DFT results

crystal & space group & case & theory & remark & result \\
\hline
CaMg2Au4 & I4/mmm & - & r2SCAN & - & phonon energy at 50% accumulation of the 77 K electrical resistivity 6.9 meV \\
Ir$_{5}$B$_{4}$ & #194 & - & r2SCAN & - & mean on-site force constant Φ$_{ii}$ of Ir 291 N/m; mean on-site force constant Φ$_{ii}$ of B 141 N/m \\
CaBiSbO$_{6}$ & #163 & T = 600 K & r2SCAN & - & median speed of heat-carrying phonons along the highest-κ direction 2.3 km s⁻¹; median phonon lifetime (heat-carrying modes, κ$_{max}$ direction) 6.5 ps \\
Co$_{4}$MnS$_{8}$ & #12 & T = 300 K & r2SCAN & metallic, and in good metals electrons carry most of the heat; the lattice part leaves out scattering by electrons, so may be too high & lattice thermal conductivity (k$_{L}$) 11 W m-1 K-1; isotopically pure lattice thermal conductivity 11 W m-1 K-1; lattice contribution to the thermal conductivity with 100 nm grains 7.1 W m-1 K-1; lattice thermal diffusivity 4.5 mm²/s; C$_{V}$ per unit volume 2.33 MJ/(m³ K); heat-capacity-weighted relative anharmonic linewidth (% of phonon frequency) 0.80 \\
GaSnAsO6 & P-31c & - & r2SCAN & - & O c-axis RMS displacement at 298 K 0.068 Å; u$_{rms}$ of O perpendicular to c at 298 K 0.063 Å \\
BaGeB$_{2}$Se$_{6}$ & #1 & - & r2SCAN & - & largest thickness-shear coupling k² 8.0 %; maximum e$_{31}$,f of a clamped film 0.65 C/m2; maximum harvesting FOM (e$_{31}$,f)²/(ε_0ε_r) 4.0 GPa \\
Na$_{3}$BaSr$_{2}$Sb$_{3}$ & #38 & T = 300 K & r2SCAN+rVV10 & - & intragranular κ$_{lat}$ along the a axis (grain size 100 nm) 1.9 W m-1 K-1; lattice thermal conductivity κ$_{L}$ of an individual 100 nm crystallite along the b axis 1.5 W m-1 K-1; single-grain lattice thermal conductivity κ$_{l}$ (c axis, 100 nm grain) 1.5 W m-1 K-1 \\
BaPt(AsO$_{4}$)$_{2}$ & #147 & - & r2SCAN & - & F$_{vib}$(50 K) 72 meV per atom; F$_{vib}$(100 K) 70 meV per atom; F$_{vib}$(200 K) 59 meV per atom; F$_{vib}$(298 K) 41 meV per atom; F$_{vib}$(600 K) -50 meV per atom; F$_{vib}$(1000 K) -223 meV per atom \\
ThRhSb & #216 & T = 600 K & r2SCAN+rVV10 & - & lattice thermal conductivity (k$_{L}$) 2.0 W m-1 K-1; isotopically pure lattice thermal conductivity 2.0 W m-1 K-1; lattice contribution to the thermal conductivity with 100 nm grains 1.7 W m-1 K-1; lattice thermal diffusivity 1.2 mm²/s; C$_{V}$ per unit volume 1.66 MJ/(m³ K); heat-capacity-weighted relative anharmonic linewidth (% of phonon frequency) 3.4 \\
ZrGeSb & #129 & - & r2SCAN & - & square root of the per-axis mean-square displacement (MSD) of Zr at 0 K 0.034 Å; square root of the per-axis mean-square displacement (MSD) of Ge at 0 K 0.040 Å; square root of the per-axis mean-square displacement (MSD) of Sb at 0 K 0.035 Å \\
BiInS & C2/m & at 300 K & r2SCAN+rVV10 & - & percentage ratio of third-order to harmonic forces under classical thermal sampling 19; Γ$_{4ph}$ as a percentage of Γ$_{total}$ for heat-carrying phonons 11; off-diagonal contribution to lattice thermal conductivity in percent 1 \\
K$_{2}$NaAlP$_{2}$ & #72 & - & r2SCAN+rVV10 & - & square root of the per-axis mean-square displacement (MSD) of K at 0 K 0.066 Å; square root of the per-axis mean-square displacement (MSD) of Na at 0 K 0.067 Å; square root of the per-axis mean-square displacement (MSD) of Al at 0 K 0.053 Å; square root of the per-axis mean-square displacement (MSD) of P at 0 K 0.054 Å \\
Ba$_{3}$Si$_{6}$O$_{9}$N$_{4}$ & #143 & holes & r2SCAN + SOC & The holes are so heavy that they may hop rather than move in bands, which the calculation assumes & thermopower S with 1e+18 carriers/cm³ at 600 K 784 uV/K; thermopower S with 1e+19 carriers/cm³ at 600 K 585 uV/K; thermopower S with 1e+20 carriers/cm³ at 600 K 386 uV/K; thermopower S with 1e+21 carriers/cm³ at 600 K 183 uV/K \\
CsGdHgSe$_{3}$ & #63 & T = 300 K & r2SCAN+rVV10 & - & v$_{median}$ of heat carriers along the axis of smallest κ 0.93 km s⁻¹; median relaxation time of heat-carrying phonons along the lowest-κ direction 18 ps \\
Ag$_{2}$SnSe$_{3}$ & #44 & holes & r2SCAN + SOC & The undoped crystal's own electrons and holes change the coefficient by 10 μV/K or more up to 10²⁰ per cm³ at 300 K, up to 10²⁰ at 600 K and up to 10²⁰ at 900 K, and the second set's often at heavier doping and lower temperature too. Those values, of which some even have their sign reversed, hang on the overlap, and on giving electrons and holes the same relaxation time. r2SCAN can close a real gap & thermopower S with 1e+18 carriers/cm³ at 900 K -34 uV/K; thermopower S with 1e+19 carriers/cm³ at 900 K -27 uV/K; thermopower S with 1e+20 carriers/cm³ at 900 K 40 uV/K; thermopower S with 1e+21 carriers/cm³ at 900 K 71 uV/K \\
ordered In$_{0.5}$Ga$_{0.5}$O & #166 & - & r2SCAN & - & F$_{vib}$(50 K) 58 meV per atom; F$_{vib}$(100 K) 56 meV per atom; F$_{vib}$(200 K) 45 meV per atom; F$_{vib}$(298 K) 26 meV per atom; F$_{vib}$(600 K) -69 meV per atom; F$_{vib}$(1000 K) -253 meV per atom \\
C$_{14}$H$_{26}$N$_{2}$O$_{12}$Zn & #2 & electrons & HSE06 + SOC & The electrons are so heavy that they may hop rather than move in bands, which the calculation assumes & thermopower S with 1e+18 carriers/cm³ at 900 K -733 uV/K; thermopower S with 1e+19 carriers/cm³ at 900 K -534 uV/K; thermopower S with 1e+20 carriers/cm³ at 900 K -334 uV/K; thermopower S with 1e+21 carriers/cm³ at 900 K -118 uV/K \\
MgZn3W4O16 & P2 & holes & r2SCAN + SOC & - & thermopower S with 1e+18 carriers/cm³ at room temperature 735 uV/K; thermopower S with 1e+19 carriers/cm³ at room temperature 536 uV/K; thermopower S with 1e+20 carriers/cm³ at room temperature 339 uV/K; thermopower S with 1e+21 carriers/cm³ at room temperature 148 uV/K \\
AgAlGe$_{2}$O$_{6}$ & #15 & holes & r2SCAN + SOC & - & thermopower S with 1e+18 carriers/cm³ at room temperature 665 uV/K; thermopower S with 1e+19 carriers/cm³ at room temperature 467 uV/K; thermopower S with 1e+20 carriers/cm³ at room temperature 272 uV/K; thermopower S with 1e+21 carriers/cm³ at room temperature 97 uV/K \\
P$_{3}$N$_{3}$Cl$_{3}$F$_{3}$ & #36 & - & r2SCAN+rVV10 & - & highest lattice vibrational frequency 1298 1/cm; highest LO phonon frequency at Γ 1298 1/cm; phonon band center 448 1/cm; Debye temperature from the mean phonon frequency 859 K; widest gap in the phonon density of states 213 1/cm; zero-point energy (ZPE) 83.3 meV per atom \\
Sr$_{2}$MgSbAs & #36 & holes & HSE06 + SOC & - & thermopower S with 1e+18 carriers/cm³ at 600 K 571 uV/K; thermopower S with 1e+19 carriers/cm³ at 600 K 375 uV/K; thermopower S with 1e+20 carriers/cm³ at 600 K 194 uV/K; thermopower S with 1e+21 carriers/cm³ at 600 K 61 uV/K \\
Cd4ZnO5 & I4 & - & r2SCAN & - & isotropic average of the electronic dielectric tensor 5.69 \\
Ca$_{2}$MnTa$_{2}$O$_{8}$ & #15 & T = 300 K & r2SCAN+U & - & median heat-carrier MFP 8.2 nm; median v$_{g}$ of heat-carrying phonons 2.5 km s⁻¹; median relaxation time τ of the heat carriers 3.2 ps \\
pyrargyrite Ag$_{3}$SbS$_{3}$ & - & holes & HSE06 + SOC & - & thermopower S with 1e+18 carriers/cm³ at room temperature 397 uV/K; thermopower S with 1e+19 carriers/cm³ at room temperature 207 uV/K; thermopower S with 1e+20 carriers/cm³ at room temperature 66 uV/K \\
LiNb$_{3}$O$_{8}$ & #15 & holes & r2SCAN + SOC & - & maximum PF/τ at room temperature 11 ×10¹⁰ W/(m K² s); maximum PF/τ at 600 K 17 ×10¹⁰ W/(m K² s); maximum PF/τ at 900 K 18 ×10¹⁰ W/(m K² s) \\
CsHg2Br5 & P21/m & - & r2SCAN+rVV10 and r2SCAN & - & position of the strongest infrared absorption band 54 1/cm; integrated IR intensity (strongest peak) 85.8 km/mol; infrared intensity sum 477 km/mol; highest infrared-active longitudinal optical mode frequency 254 1/cm \\
Mg$_{2}$V$_{2}$O$_{7}$ & #15 & - & r2SCAN & - & average Mg vibrational frequency ω$_{av}$ 322 1/cm; average V vibrational frequency ω$_{av}$ 419 1/cm; average O vibrational frequency ω$_{av}$ 445 1/cm \\
SrGaPO & #186 & holes & r2SCAN + SOC & - & thermopower S with 1e+18 carriers/cm³ at 900 K 678 uV/K; thermopower S with 1e+19 carriers/cm³ at 900 K 480 uV/K; thermopower S with 1e+20 carriers/cm³ at 900 K 285 uV/K; thermopower S with 1e+21 carriers/cm³ at 900 K 108 uV/K \\
LaScGe$_{2}$O$_{7}$ & #5 & - & r2SCAN & - & volume 14 Å^3/atom \\
cubic MgO$_{2}$ & - & electrons & r2SCAN + SOC & - & thermopower S with 1e+18 carriers/cm³ at 600 K -876 uV/K; thermopower S with 1e+19 carriers/cm³ at 600 K -677 uV/K; thermopower S with 1e+20 carriers/cm³ at 600 K -479 uV/K; thermopower S with 1e+21 carriers/cm³ at 600 K -280 uV/K \\
Ba$_{6}$Te$_{5}$Se & #12 & - & r2SCAN + SOC & - & undoped electrical conductivity over relaxation time along the best-conducting direction at 900 K 0.00020 ×10¹⁸ per Ω m s; second-largest eigenvalue of the σ/τ tensor at zero doping and 900 K 0.00020 ×10¹⁸ per Ω m s; σ/τ (no doping, third principal direction, T = 900 K) 0.00019 ×10¹⁸ per Ω m s \\
MgSnVF$_{6}$ & #163 & - & r2SCAN+U and HSE06 & - & position of the strongest infrared absorption band 415 1/cm; integrated IR intensity (strongest peak) 681 km/mol; infrared intensity sum 2918 km/mol; highest infrared-active longitudinal optical mode frequency 531 1/cm \\